Calculated properties

uncovered (111) face of copper, O atom (bonded to C; one of 2 alike) of intact adsorbed CoCp(CO)2, at a coverage of 1.14/nm² by PBEsol ΔSCF on r2SCAN+rVV10 geometries (remark: not checked against measurements) => core-level O 1s binding-energy shift (relative to O bonded to C in gaseous CoCp(CO)2, after adding the adsorbate-free surface's work function) -2.40 eV